DFT results

interstitial O near the interface of monoclinic HfO2(001) on amorphous SiO2, 5.4 Å into the amorphous SiO2 from interface 2, bonded to 2 Si at charge 0, bonded to 2 Si at charge -2 by HSE (remark: one site in one model; a metastable level; the defect moves or rebonds away from this site; not converged with the cell's size; this method missed its lab check) → transition level above valence band of monoclinic HfO2 (-1/-2) 1.69 eV, transition level below conduction band of monoclinic HfO2 (-1/-2) 3.99 eV, transition level above valence band of amorphous SiO2 (-1/-2) 2.25 eV, transition level below conduction band of amorphous SiO2 (-1/-2) 5.23 eV